DFT results

[r2SCAN+rVV10] CaPaCl6 [R-3, rhombohedral]: formation energy = -2.47 eV/atom
[DFT-r2SCAN] Y2Pd4ZnGe3 [P-4m2, tetragonal]: plasma frequency = 4.44 eV, rms Fermi velocity = 5.51 ×10⁵ m/s, resistivity times mean free path = 14.2 ×10⁻¹⁶ Ω m², lowest plasma frequency = 3.37 eV, highest plasma frequency = 4.89 eV, resistivity times mean free path along best axis = 11.5 ×10⁻¹⁶ Ω m²
[r2SCAN+U] NaPuO(PO4) [C2/c, monoclinic]: volume = 14.5 Å³/atom
[DFT-r2SCAN] BaMg2Ga6 [Immm, orthorhombic]: shear modulus = 30.1 GPa, Young's modulus = 74.7 GPa, Poisson ratio = 0.24, density = 5.06 g/cm³, hydrostatic bulk modulus = 44.4 GPa, universal anisotropy index = 0.80
[r2SCAN+rVV10] Rb3Cu2MgBr9 [P-3m1, trigonal]: formation energy = -1.29 eV/atom
[r2SCAN+rVV10] Cs2ThI4Br2 [C2/m, monoclinic]: hole mass (along b) = 0.92 m_e, hole mass (at 27° from c) = 6.8 m_e, hole mass (at 5° from [101]) = 26 m_e
[DFT-r2SCAN] Fe4RuAl5 [P4/mmm, tetragonal]: electrons per atom (filled shells, Fe 3d) = 6.9, band centre from the Fermi level (filled shells, Fe 3d) = -2.35 eV, electrons per atom (filled shells, Ru 4d) = 7.7, band centre from the Fermi level (filled shells, Ru 4d) = -2.41 eV, electrons per atom (filled shells, Al 3p) = 2.3, band centre from the Fermi level (filled shells, Al 3p) = -4.03 eV
[DFT-r2SCAN] Sr2PtCuGa4 [Amm2]: elastic constant (C11) = 103 GPa, elastic constant (C12) = 58.4 GPa, elastic constant (C13) = 29.7 GPa, elastic constant (C22) = 128 GPa, elastic constant (C23) = 34.1 GPa, elastic constant (C33) = 84.6 GPa
[DFT-r2SCAN] ZrPdPt4 [C2/m, monoclinic]: electrons per atom (filled shells, Zr 4d) = 2.8, band centre from the Fermi level (filled shells, Zr 4d) = -3.47 eV, electrons per atom (filled shells, Pd 4d) = 9.2, band centre from the Fermi level (filled shells, Pd 4d) = -3.21 eV, electrons per atom (filled shells, Pt 5d) = 9.0, band centre from the Fermi level (filled shells, Pt 5d) = -3.24 eV
[DFT-r2SCAN] Pd2AuIn2 [Cmc2_1, orthorhombic]: nearest neighbours (Pd–In) = 2.75 Å, nearest neighbours (Au–In) = 2.78 Å
[r2SCAN with spin–orbit coupling] SrReO4Cl [C2/m, monoclinic]: valence spin splitting = 0.00 meV, valence spin splitting coefficient α = 0.00 eV Å, conduction spin splitting = 0.00 meV, conduction spin splitting coefficient α = 0.00 eV Å
[r2SCAN with spin–orbit coupling] YCuSnSe3 [P2_1/m, monoclinic]: valence spin splitting = 0.00 meV, valence spin splitting coefficient α = 0.00 eV Å, conduction spin splitting = 0.00 meV, conduction spin splitting coefficient α = 0.00 eV Å
[r2SCAN+rVV10 shifted to the HSE06 gap] orthorhombic CaCl2 [Pnnm]: onset of direct absorption at 1 per μm = 7.40 eV, calculated onset above band gap = 0.34 eV, onset of direct absorption at 10 per μm = 7.81 eV, direct absorption at 589 nm = 0.00 per μm, efficiency of an ideal solar cell 0.5 μm thick by direct absorption = 0.0 %
[DFT-r2SCAN] Cu5SnGe [P4/mmm, tetragonal]: field gradient Vzz (Sn) = -9.70 ×10²¹ V/m², field gradient's asymmetry (Sn) = 0.00, field gradient Vzz (Ge) = 8.80 ×10²¹ V/m², field gradient's asymmetry (Ge) = 0.00, quadrupole coupling size (Ge) = 41.7 MHz, highest NQR line (Ge) = 6.95 MHz
[DFT-r2SCAN] ZrHSI [R3m, rhombohedral]: r2SCAN gap without the coupling = 2.09 eV
[r2SCAN+rVV10] Sr3PdAs4 [Immm, orthorhombic]: plasma frequency = 1.60 eV, rms Fermi velocity = 3.80 ×10⁵ m/s, resistivity times mean free path = 80.2 ×10⁻¹⁶ Ω m², lowest plasma frequency = 0.91 eV, highest plasma frequency = 2.22 eV, resistivity times mean free path along best axis = 49.1 ×10⁻¹⁶ Ω m²
[DFT-r2SCAN] TiNiGa [P-6m2]: electrons per atom (filled shells, Ti 3d) = 2.9, band centre from the Fermi level (filled shells, Ti 3d) = -1.82 eV, electrons per atom (filled shells, Ni 3d) = 8.8, band centre from the Fermi level (filled shells, Ni 3d) = -2.15 eV, electrons per atom (filled shells, Ga 4s) = 1.2, band centre from the Fermi level (filled shells, Ga 4s) = -7.04 eV
[r2SCAN with spin–orbit coupling] Mn3Ni4Ga [I4/mmm, tetragonal]: orbital moments (spins along c, Ni) = 0.042 μB, orbital moments (spins along a, Ni) = 0.034 μB
[DFT-r2SCAN] Pt6AlGe [P4/mmm, tetragonal]: states at the Fermi level per eV per atom of its element (Pt 5d) = 0.61, states at the Fermi level per eV per atom of its element (Al 3p) = 0.012, states at the Fermi level per eV per atom of its element (Ge 4s) = 0.001, states at the Fermi level per eV per atom of its element (Ge 4p) = 0.018
[DFT-r2SCAN] Sr3Ca5 [Cmmm, orthorhombic]: magnetic moment = 0.09 μB/atom
[r2SCAN+rVV10] La6Ge3TeSe2 [C2/m, monoclinic]: field gradient Vzz (Te) = -3.35 ×10²¹ V/m², field gradient's asymmetry (Te) = 0.45, field gradient Vzz (Se) = -1.79 ×10²¹ V/m², field gradient's asymmetry (Se) = 0.37
[DFT-r2SCAN] CsPbBO3 [P213]: gap slope with pressure = -27.8 meV/GPa, calculated gap slope with log volume = 0.51 eV, hydrostatic bulk modulus = 18.5 GPa
[r2SCAN+rVV10] Cs3HICl [P2_1/m, monoclinic]: energy above hull = 43 meV/atom, cohesive energy = 2.68 eV/atom, density = 3.83 g/cm³, formation energy with spin-orbit coupling = -1.434 eV/atom
[DFT-r2SCAN] CaTi2N3 [Immm, orthorhombic]: reflectance (450 nm) = 27 %, reflectance (550 nm) = 26 %, reflectance (633 nm) = 26 %, reflectance (650 nm) = 26 %
[r2SCAN+U+rVV10] Tl2ZnMnBr6 [I4, tetragonal]: formation energy = -1.02 eV/atom
[DFT-r2SCAN] LuOsB4 [Pbam, orthorhombic]: elastic constant (C44) = 166 GPa, elastic constant (C55) = 178 GPa, elastic constant (C66) = 232 GPa
[DFT-r2SCAN] TiVPd4 [Pmmm, orthorhombic]: resistivity times mean free path along worst axis = 19.9 ×10⁻¹⁶ Ω m²
[DFT-HSE06] K2NaGa3F12 [R-3m]: calculated least direct gap = 7.85 eV, calculated band gap with spin-orbit coupling = 7.80 eV
[r2SCAN+rVV10] C18H20CuN2O10S2 [P-1]: nearest neighbours (Cu–O) = 1.92 Å
[r2SCAN+rVV10] Ca2YTe3 [Immm, orthorhombic]: elastic constant (C44) = 20.7 GPa, elastic constant (C55) = 54.8 GPa, elastic constant (C66) = 20.8 GPa
[DFT-r2SCAN] BaMnAgAs2 [I-4m2, tetragonal]: electrons per atom (filled shells, As 4s) = 1.8, band centre from the Fermi level (filled shells, As 4s) = -10.81 eV, electrons per atom (filled shells, As 4p) = 4.4, band centre from the Fermi level (filled shells, As 4p) = -2.63 eV
[r2SCAN+rVV10 shifted to the HSE06 gap] Ag2MnGeSe4 [Pmn2_1, orthorhombic]: refractive index at long wavelengths = 2.70, electronic permittivity = 7.30, refractive index at 589 nm = 2.98, birefringence at long wavelengths = 0.095, birefringence at 589 nm = 0.483, onset of direct absorption at 1 per μm = 1.46 eV